First-principles data

CdPbAs8 [P-1]; r2SCAN+rVV10; formation enthalpy: 0.0 eV per atom